{"formula": "SnSSe", "case": "neutral S antisite on the Se site (S(Se)) in a sheet, 24-atom cell, μi = μi(pure element)", "xc": "DFT-LDA", "E_f [eV]": -0.28}
{"formula": "ordered MoS0.6Se1.4", "sg": "Cm, no. 8", "case": "2D sheet, layer count 1", "xc": "HISS+SOC", "remark": "doubtful", "electron affinity (EA) [eV]": 4.08}
{"formula": "Ga5As3Se3", "sg": "Pmm2, no. 25", "case": "Ga-site Sn (Sn(Ga)) (next to 3 As and 1 Se), site fraction 1/30", "xc": "DFT (PBEsol)", "remark": "doubtful", "substitution energy [eV]": 1.34}
{"formula": "Ir3Ru", "sg": "Fmmm", "xc": "PET-OMat-S (machine-learned potential)", "V/N [Å3/atom]": 14.3}
{"formula": "LaCu2", "case": "(110) film, about 13 Å thick, with Au for the outermost Cu", "xc": "DFT (PBEsol)", "DOS near EF (about ±0.2 eV) [states/eV per atom]": 0.686}
{"formula": "CaPb4Te4Se", "sg": "I4/m, no. 87", "xc": "PET-OMat-S (machine-learned potential)", "E_form [eV atom⁻¹]": -0.69}
{"formula": "FePd8", "sg": "I4/mmm, no. 139", "xc": "SevenNet-l3i5 (machine-learned potential)", "Hill shear modulus [GPa]": 60.00, "Hill Young's modulus EH [GPa]": 159.6, "c11 [GPa]": 254.5, "c12 [GPa]": 70.91, "c13 [GPa]": 138.6, "c33 [GPa]": 204.5}
{"formula": "Cu3VSe2Te2", "sg": "Cmm2, no. 35", "case": "neutral vacancy on the Cu sublattice (v(Cu)) (site 1 of 2), 32-atom simulation cell", "xc": "PBEsol+DMFT", "largest long-lived d-shell local moment in the paramagnetic state [Bohr magnetons]": 0.035, "maximum instantaneous local moment of a d shell [Bohr magnetons]": 1.827}
{"formula": "LaIn3Bi2", "sg": "C2/c", "case": "(001) surface, 13.8 Å film", "xc": "optPBE-vdW", "remark": "doubtful", "DOS near EF (about ±0.2 eV) [states/eV per atom]": 0.434}
{"formula": "Nb4Al3", "sg": "Cmmm, no. 65", "case": "Al-site Zn (Zn(Al)), site fraction 1/12", "xc": "DFT (PBEsol)", "DOS near EF (about ±0.4 eV) [states/eV per atom]": 0.789}
{"formula": "MnNb2S6", "sg": "C2/m, no. 12", "xc": "rVV10", "remark": "not the ground state", "lowest optical-branch frequency at the BZ center (negative for an imaginary mode) [cm-1]": 77.46}
{"formula": "HfTaSi2C4", "sg": "P3m1, no. 156", "xc": "DFT (r2SCAN)", "E_form [eV atom⁻¹]": -0.15}
{"formula": "ordered CoIn0.2Al0.8 (110) surface", "sg": "P4/mmm, no. 123", "case": "film thickness 8.0 Å", "xc": "rVV10", "DOS near EF (about ±0.2 eV) [states/eV per atom]": 0.843}
{"formula": "anatase TiO2", "sg": "I41/amd", "case": "Au substituting for Ti, 1 in 10", "xc": "DFT (r2SCAN)", "length of lattice vector a [Å]": 3.822, "lattice constant c [Å]": 9.579, "average nearest-neighbor distance at the 6-coordinate dopant site [Å]": 2.047, "change in average atomic volume [%]": 2.291}
{"formula": "UNi2Al3", "sg": "Cmmm, no. 65", "case": "U-site Zr (Zr(U)), site fraction 1/6", "xc": "DFT (PBEsol)", "DOS near EF (about ±0.4 eV) [states/eV per atom]": 1.032, "DOS spin polarization near EF [%]": 9.38, "total spin moment ms of the cell [Bohr magnetons]": 1.709, "largest atomic spin magnetic moment [Bohr magnetons]": 1.616}
{"formula": "ordered In0.125Ga0.375Al0.5Sb0.875As0.125", "sg": "P1, no. 1", "xc": "DFT-LDA", "remark": "doubtful: it includes the strain energy of another functional's geometry", "excess enthalpy over a mechanical mixture of C2 InGa3Al4As8 and C2 InGa3Al4Sb8 [meV atom⁻¹]": 8.169}